orthorhombic ScMoGe (space group Pnma); r2SCAN; real part of the dielectric function at 633 nm: 8.2; Im(ε) at 633 nm: 24
Sc8GeSe4S3 (space group R-3m); r2SCAN; real part of the dielectric function at 633 nm: 0.54; Im(ε) at 633 nm: 6.0
La2Pd8Sb (space group Amm2); r2SCAN; real part of the dielectric function at 633 nm: -2.7; Im(ε) at 633 nm: 22
La2SbP (space group R-3m); r²SCAN+rVV10; real part of the dielectric function at 633 nm: 7.1; Im(ε) at 633 nm: 7.9